tetragonal CaBiO2Cl in No. 107
functional: r2SCAN+rVV10, quasi-harmonic to first order
r2SCAN-calculated average linear thermal expansivity at T = 300 K: 19.2 ppm/°C
r2SCAN-calculated mean Grüneisen constant at 300 K: 1.25
r2SCAN thermal pressure coefficient at 300 K: 2.42 MPa/K
r2SCAN lattice thermal expansion coefficient (1/a)(da/dT) at 300 K: 13.9 ppm/°C
linear thermal expansion coefficient along the b axis at 300 K (r2SCAN): 13.9 ppm/°C
thermal expansion coefficient along the c axis at 300 K calculated with r2SCAN: 29.9 ppm/°C

Hf4In3C2 in P-6m2
functional: r2SCAN, quasi-harmonic to first order
r2SCAN-calculated average linear thermal expansivity at T = 300 K: 7.4 ppm/°C
average linear thermal expansion coefficient from 300 to 1000 K calculated with r2SCAN: 8.0 ppm/°C
r2SCAN-calculated mean Grüneisen constant at 300 K: 1.38
r2SCAN thermal pressure coefficient at 300 K: 2.70 MPa/K
r2SCAN lattice thermal expansion coefficient (1/a)(da/dT) at 300 K: 7.5 ppm/°C
linear thermal expansion coefficient along the b axis at 300 K (r2SCAN): 7.5 ppm/°C

tetragonal CaY2Al6 in No. 141
functional: r2SCAN, quasi-harmonic to first order
r2SCAN-calculated average linear thermal expansivity at T = 300 K: 12.3 ppm/°C
average linear thermal expansion coefficient from 300 to 1000 K calculated with r2SCAN: 13.1 ppm/°C
r2SCAN-calculated mean Grüneisen constant at 300 K: 1.47
r2SCAN thermal pressure coefficient at 300 K: 2.77 MPa/K

cubic MgNbIrZn in No. 216
functional: r2SCAN, quasi-harmonic to first order
r2SCAN-calculated average linear thermal expansivity at T = 300 K: 9.3 ppm/°C
average linear thermal expansion coefficient from 300 to 1000 K calculated with r2SCAN: 9.7 ppm/°C
r2SCAN-calculated mean Grüneisen constant at 300 K: 1.90
r2SCAN thermal pressure coefficient at 300 K: 4.71 MPa/K

tetragonal Ta8W in No. 139
functional: r2SCAN+rVV10, quasi-harmonic to first order
r2SCAN-calculated average linear thermal expansivity at T = 300 K: 6.2 ppm/°C
average linear thermal expansion coefficient from 300 to 1000 K calculated with r2SCAN: 6.4 ppm/°C
r2SCAN-calculated mean Grüneisen constant at 300 K: 1.68
r2SCAN thermal pressure coefficient at 300 K: 3.94 MPa/K

Na2Ti4O9 in C2/m
functional: r2SCAN, quasi-harmonic to first order
r2SCAN-calculated average linear thermal expansivity at T = 300 K: 7.7 ppm/°C
average linear thermal expansion coefficient from 300 to 1000 K calculated with r2SCAN: 8.9 ppm/°C
r2SCAN-calculated mean Grüneisen constant at 300 K: 0.95
r2SCAN thermal pressure coefficient at 300 K: 2.59 MPa/K

CuV2O6 in P21/c
functional: r2SCAN, quasi-harmonic to first order
r2SCAN-calculated average linear thermal expansivity at T = 300 K: 8.2 ppm/°C
average linear thermal expansion coefficient from 300 to 1000 K calculated with r2SCAN: 9.4 ppm/°C
r2SCAN-calculated mean Grüneisen constant at 300 K: 0.21
r2SCAN thermal pressure coefficient at 300 K: 0.50 MPa/K